First-principles data

Within r2SCAN, NbWHf2O8 (Pm) is found to have a mass per unit volume of 8.716 g/cm3, an avg. NN distance r_NN of 2.020 Å, a lattice parameter a of 4.862 Å, a length of lattice vector b of 3.069 Å, a c-axis length of 9.725 Å and a β angle of the conventional unit cell of 90.00 deg.
Substitutional Cl on the S site (ClS) (site 3 of 4) in Mo4S4SeTe3 (P3m1, No. 156) (dopant: Cl, 8.33%) was studied in LDA (remark: doubtful), where its density of states within about 0.4 eV of the Fermi energy equals 0.163 states/eV per atom.
Within PBEsol, TiAu2(100) (I4/mmm, No. 139) (6.8 Å slab) is found to have a surface energy σ of 2.0 J/m2.
Mg2SiGeO6 (Cm) was studied in PBEsol, where its cell volume per atom equals 10 A^3/atom.